DFT results

Q: What does HSE06 give for Sr$_\text{Hf}$-V$_\text{O}$ in HfO$_2$ (space group Pca2$_1$, no. 29) (lowest-energy configuration for each charge state) (remark: not checked against measurements)?
A: The charge-state transition level (2-/-) referenced to the VBM is 4.91 eV, the dε(-1/-2)/dP, referenced to the VBM is 10 meV/GPa and the pressure derivative of the (-1/-2) level depth below the conduction-band minimum is -1 meV/GPa.

Q: What does ωB97M-V/SMD//B3LYP-D4 give for the wet-etch reaction in which aqueous OH⁻ breaks the Si-Si bond of silicon modeled as a Si(SiH$_3$)$_2$(OH)-SiH$_3$ cluster (no added explicit waters, c(etchant) = 1 mol dm⁻³, via an associative pathway) (remark: this method missed its lab check; with so few waters the separated reactants lie too high, so the etchant seems too reactive)?
A: The electronic energy of the reactant complex relative to the isolated reactants is -86.5 kJ/mol, the electronic energy of TS1 (Si–O bond formation and H transfer) relative to the separated reactants is -33.9 kJ/mol, the electronic energy of INT1 (adduct) relative to the isolated reactants is -83.7 kJ/mol, the electronic energy of transition state 2, where the silicon–silicon bond breaks, relative to infinitely separated reactants is -67.7 kJ/mol, the electronic energy of the bond-cleaved second intermediate (new substituent at the center) measured from the reactants at infinite separation is -81.7 kJ/mol and the ΔE(TS3, H transfer) relative to isolated reactants is -65.1 kJ/mol.

Task: estimate the PBEsol result for randomly placed Ag atoms on Al sites in Al (space group Fm-3m) (12.0 per 100 lattice sites).
Answer: ρ 3.75 g/cm^3 and ΔV/V$_0$ vs. the defect-free crystal with equal site count (uncertainty ≥ 0.5 percentage points) 0.3 %

Q: What does LAK on r²SCAN geometries give for a Ga atom (bonded to 4 O; 2.28 Å from the defect) at interstitial H (charge +1; as a hydroxyl; nearest metals Ga at 2.3 Å, Ga at 2.5 Å, In at 2.7 Å, In at 2.8 Å and Ga at 3.3 Å) in amorphous In-Ga oxide (In:Ga = 1:1) (remark: such values missed their lab check; a learned potential made the glass; includes a lasting rearrangement of the glass)?
A: The ⁷¹Ga QCC (C_Q) is -19.4 MHz.

Task: estimate the r²SCAN+rVV10 result for the band of the O-H stretch of OH bonded to In (2 modes per cell) at the reacting site before the step In-O-H* + HfCl4 → In-O-HfCl3* + HCl (earlier: InMe3 binds at O-H and loses Me as CH4, then H2O replaces the grafted group's Me with OH, releasing CH4 (twice)) on α-cristobalite SiO2(101) with 4.9 single silanols per nm² (1.6 nm² cell) (remark: such values missed their lab check in r2SCAN+rVV10).
Answer: min. harmonic freq. in the band 3800 cm⁻¹ and highest harmonic frequency in the band 3819 cm⁻¹

Q: What does HSE06 ΔSCF on r²SCAN+rVV10 geometries give for a Br atom (bonded to Al of the surface; accepting an H bond from F) of reacted HBr (split into Br (on Al) and H (on F)) on AlN(0001) with 3/4 ML of F (1 ML = one per top-layer Al atom) (at a coverage of 1.00/nm²) (remark: not checked against measurements; the slab has an unscreened polarization field; other products may be lower)?
A: The Br 3d5/2 XPS chemical shift referenced to the Br atom bonded to H in the free HBr molecule is -1.48 eV.

Task: estimate the r²SCAN-D4/SMD//B3LYP-D4 result for Al–O bond cleavage in Al(OH)$_2$(H$_2$O)-OAl(OH)$_2$(H$_2$O) (a cluster model of Al$_2$O$_3$) by HCl in aqueous solution (explicit solvation by 3 extra waters, 1 molar etchant in preassociated form, bond from metal to entering group formed first) (remark: this method missed its lab check; the vibrations don't confirm a saddle; the metal has fewer neighbors than in many solids, so may react far more easily than its film; the metal may hold too few waters; ωB97M-V's barriers on metals are below measured ones; forms with a further bridge, which can be much lower, were left out).
Answer: base-10 logarithm of the per-bond Eyring rate in s⁻¹ at 25 °C and a pre-associated etchant concentration of 1 mol L⁻¹ 3.3

Task: estimate the HSE06-D3//r²SCAN+rVV10 result for trisilylamine adsorbed on fluorinated bixbyite Y2O3(111), with 3.1 bridging F per nm² (molecular adsorbate, areal density 0.52 nm⁻²) (remark: not checked against measurements).
Answer: energy of adsorption, negative when adsorption is favorable -1.85 eV

Task: estimate the HSE06 result for Ga$_\text{In}$-N$_\text{O}$ in bixbyite In$_2$O$_3$ (+3 charge state, total spin 1, In site with 6 bonds to O averaging 2.19 Å, approximate point group C1) (remark: such values missed their lab check; the ground state is unsure; not corrected for spin contamination).
Answer: axial ZFS D$_{SS}$ from the spin-spin interaction alone 32944 MHz and magnitude of the zero-field splitting parameter E (spin-spin contribution only) 190 MHz

Q: What does B3LYP-D4/C-PCM give for the second transition state in the aqueous cleavage of the Si-O bond of Si(CH2CH2CF3)(OH)2-OSiH3 (a cluster model of a low-k film or a silane's monolayer) by water (3 further explicit waters, in pure water, associative path; at this point: Si-O breaks and H transfer)?
A: The distance between the central Si and the leaving O is 1.901 Å and the abs(ν$_{imag}$) is 290 cm⁻¹.

Q: What does r²SCAN+rVV10//rev-vdW-DF2 give for Ir(acac)3* -> Ir(CH$_3$C(O)CC(CH$_3$)O)(acac)2* + H* on Ir(111), CO precoverage 3.7 per nm² (1.61 nm² cell, acac: acetylacetonate) (remark: the same calculation in rev-vdW-DF2 missed its lab check on clean surfaces' barriers; any barrier to entering the layer is left out)?
A: The saddle-point energy with respect to the gaseous reactant is -1.91 eV.

Q: What does LAK on r²SCAN geometries give for an In atom (with a share of the trapped electrons; neighbours O at 2.17, 2.20, 2.25 and 2.36 Å; nearest metal Ga at 2.66 Å; 4.73 Å from the defect) at an O vacancy holding one H (charge -1; as H on metal; the missing O was bonded to 1 In, 1 Ga and 1 Zn; nearest metals Zn at 1.5 Å, In at 2.1 Å, Ga at 2.5 Å, Zn at 3.3 Å and Zn at 3.4 Å) in amorphous In-Ga-Zn oxide (In:Ga:Zn = 5:1:3) (remark: such values missed their lab check, which had only other elements; a learned potential made the glass; it may ionize in a larger cell; metals trap two of the electrons, and in HSE06 such forms are almost never as stable as charge +1; the sign means little, as η is near 1)?
A: The nuclear quadrupole interaction constant C_Q(¹¹⁵In) is -304 MHz and the quadrupole asymmetry parameter η is 0.86.

Q: What does r2SCAN give for a Zn atom (bonded to 5 O; 2.55 Å from the defect) at interstitial H (charge +1; as a hydroxyl; nearest metals In at 2.5 Å, Zn at 2.5 Å, In at 2.6 Å, In at 2.8 Å and In at 3.0 Å) in In-Ga-Zn oxide (amorphous, 4:1:1 metal atomic ratio) (remark: not checked against measurements; a learned potential made the glass; without the cell's charged background, about 0.2 eV higher per unit of positive charge; with the core hole its sign may differ)?
A: The initial-state Zn 1s core-level binding energy shift relative to the Zn average in the defect-free film is -0.04 eV and the Zn 1s binding energy shift in the initial-state approximation, relative to the same atom without the defect is 0.23 eV.

Q: What does r²SCAN+rVV10 give for a Ge dangling bond (backed by two Ge and one O) near the interface of Al2O3 on Ge(001) (0.9 Å into the Ge from interface 1, the upper (001) face of Ge against Al2O3, total charge 0, reaction: Ge• + HF → Ge-F + H) (remark: one path at one site in one model; not checked against measurements)?
A: The reaction energy ΔE$_r$ with non-interacting reactants and non-interacting products is 0.81 eV.

Task: estimate the rev-vdW-DF2 result for a single F adatom on bare CoSi2(111), ending in a Si-Co-Si trilayer (remark: the same calculation in r2SCAN+rVV10 missed its lab check on barriers).
Answer: ΔE$_{hop}$, easy direction 1.106 eV

Task: estimate the r²SCAN on HSE06 geometries result for Hg on C's site in C (space group Fd-3m) (charge -1, spin 1/2, about C3v symmetry, nucleus: C with 4 C at 1.54 to 1.57 Å, 4.7 Å from the atom with the most spin, mean of 3 alike) (remark: in a test radical the isotropic part was over 25% off the all-electron value).
Answer: carbon-13 contact hyperfine coupling 8.56 MHz and dipolar part of the ¹³C hyperfine interaction, (A∥ − A$_{iso}$)/2 0.65 MHz